gaseous Mo(cod)(CO)2⁺ (cation of: dicarbonyl(1,5-cyclooctadiene)molybdenum) was studied in ωB97M-V//ωB97X-D3(BJ), where its ground-state spin multiplicity equals 2. Within r²SCAN, a Ga atom (bonded to 4 O; 2.83 Å from the defect) at an O vacancy (charge 0; the missing O was bonded to 3 Ga; nearest metals Ga at 1.4 Å, Ga at 1.6 Å, Ga at 2.1 Å, Ga at 2.8 Å and Ga at 3.4 Å) in a-In–Ga–Zn–O with cation ratio In:Ga:Zn = 1:4:1 (remark: such values missed their lab check; a learned potential made the glass) is found to have a quadrupole coupling C_Q of ⁷¹Ga of -14.2 MHz and a field-gradient asymmetry η of 0.16. An H atom (of a hydroxyl; nearest O at 0.976 and 2.44 Å; its O has Ga at 2.06 Å (which has 5 O), Zn at 2.07 Å (4 O), In at 2.36 Å (5 O); H at 1.70 Å) at an O vacancy holding two H (charge +2; as one H on metal and a hydroxyl; the missing O was bonded to 1 In, 1 Ga and 1 Zn; nearest metals Ga at 2.1 Å, Zn at 2.5 Å, In at 2.7 Å, Zn at 3.3 Å and Ga at 3.5 Å) in a-In–Ga–Zn–O with cation ratio In:Ga:Zn = 1:3:6 was studied in r²SCAN (remark: such values missed their lab check, which had only other elements; a learned potential made the glass), where its quadrupole coupling C_Q of ²H equals 0.267 MHz and its field-gradient asymmetry η equals 0.04. A platinum-on-gallium substitution in beta-Ga2O3 (C2/m) (octahedral Ga site, charge +1, no free-carrier scattering, averaged over directions) was studied in PBEsol (partly with r2SCAN force constants) + T-matrix and Boltzmann transport (remark: the same calculation in r2SCAN missed its lab check on dopants that give free carriers; the defect's scattering is probably a little low), where its threshold defect concentration (lowering the lattice thermal conductivity at 300 K by 10%) equals 9.1e+19 cm⁻³. Within rev-vdW-DF2 on r2SCAN+rVV10 geometries, a single Br atom on freestanding graphene with one C monovacancy (remark: r2SCAN+rVV10 missed the one such barrier measured; the atom probably desorbs more easily than it passes; partly strain, at r2SCAN+rVV10's lattice constant) is found to have a barrier to pass through the sheet from where it lands of 5.53 eV. Within PBE0-D3(BJ)//ωB97X-D3(BJ), the gas-phase dissociative electron attachment e⁻ + PdCl2(PMe3) → PdCl(PMe3)⁻ + Cl (remark: not checked against measurements) is found to have a thermochemical threshold energy at 0 K of 1.15 eV. A C atom (in CHO2; bonded to H and 2 O) of reacted HCOOH (split into CHO2 (on Al) and H (on O)) on amorphous Al2O3 bearing 7.2 OH groups per square nanometer (coverage 0.90 per nm²) was studied in HSE06 ΔSCF on r2SCAN+rVV10 geometries (remark: not checked against measurements; one small patch, and a learned potential made the glass; the surface is metastable, as it has a lower form; other products may be lower; less sure, as electrons probably drifted into a level that the hole pulls down), where its core-level C 1s binding-energy shift (relative to C bonded to H and 2 O in gaseous HCOOH) equals -1.42 eV. Within r2SCAN on r2SCAN+rVV10 geometries, an N atom (in C6H18N3Sn; bonded to 2 C and Sn) of the adsorbed product of the step O-H* + Sn(NMe2)4 → O-Sn(NMe2)3* + HNMe2 on hydroxylated w-ZnO(0001) with a bridging OH coverage of 5.6 nm⁻² (coverage 0.92 per nm²) (remark: the slab has an unscreened polarization field; the product may have lower forms) is found to have a Bader charge of N (ground state) of -1.33 e, a Bader charge of N (with the core hole, counting its charge) of -1.21 e and an adsorbate's gain of Bader electrons with the core hole (which overstates the charge transfer) of 0.23. Within HISS, Tc on Hf's site in monoclinic HfO2 (P21/c) (net spin 2 μB at charge +1 and 3 μB at charge 0) is found to have a mass-weighted displacement ΔQ between the charge states (+1/0) of 3.59 amu^½ Å and a largest displacement of an atom between the charge states (+1/0) of 0.38 Å. the transition state of the gas-phase ligand exchange SiHCl3 + Al(CH3)3 → SiHCl2CH3 + Al(CH3)2Cl (singlet path) was studied in ωB97X-D3(BJ), where its Al-Cl distance (forming bond) equals 2.25 Å and its Al-Cl Mayer bond order (forming bond) equals 0.67. Ag on Ta's site in Ta (Im-3m) was studied in r²SCAN, where its relaxation volume (216-site supercell) equals -1.2 Å³, its distance from the defect atom to the nearest Ta atom equals 2.91 Å and its Bader charge of the Ag defect atom equals -1.04 e. the reaction Ti(cyclo[CCHCHCHCH])(N(CH3)2)3* → Ti(N(CH3)2)3* + cyclo[CCHCHCHCH]* on Al-terminated γ-TiAl(110) was studied in optB88-vdW//rev-vdW-DF2 (remark: this method puts whole depositions too far uphill), where its reaction energy (each species adsorbed separately) equals -0.46 eV. Within RPBE//rev-vdW-DF2, the reaction CoCp(CO)2(g) + 2 Al(C2H5)3(g) → CoAl(s) + Al(C2H5)2Cp(g) + 2 C2H4(g) + 2 C2H6(g) + 2 CO(g) (remark: this method missed its lab check, putting depositions too far uphill) is found to have an electronic reaction energy of 0.19 eV, a reaction free energy with each gas at 1 bar (200 °C) of -2.40 eV, a reaction free energy with each gas at 1 bar (300 °C) of -2.90 eV and a reaction free energy with each gas at 1 bar (400 °C) of -3.39 eV. Within rev-vdW-DF2//r2SCAN+rVV10, the reaction Ru(tmm)(CO)3 → Ru(tmm)(CO)2* + CO* (Ru(tmm)(CO)3 = tricarbonyl(trimethylenemethane)ruthenium) at a full inhibitor layer of butanethiol (bound by BuSH → C4H9S* + ½ H2; 5.6 per nm²) on bare TiN(100) (1.78 nm² cell) (remark: not checked against measurements; from a constrained structure, not a true saddle; its electronic state is in doubt; the inhibitors move aside, over an unknown barrier; the reference layer relaxed to a lower form) is found to have an activation barrier (from the adsorbed state) of 6.01 eV. SH adsorbed on bare Cu(111) (coverage 1.14 per nm², intact) was studied in rev-vdW-DF2, where its shortest bond from adsorbate S to surface Cu equals 2.29 Å. the ring-opening step cyclo[C(C)CCHCHCHCH]* -> CCHCHCHCHCC* on the Mo(110) surface was studied in harmonic transition-state theory on optB88-vdW//rev-vdW-DF2 (remark: the same calculation in rev-vdW-DF2 missed its lab check on barriers), where its log10 of the forward rate constant in s⁻¹ (200 °C) equals 3.3, its log10 of the forward rate constant in s⁻¹ (300 °C) equals 5.1, its log10 of the forward rate constant in s⁻¹ (400 °C) equals 6.3 and its log10 of the backward rate constant in s⁻¹ (300 °C) equals -1.5.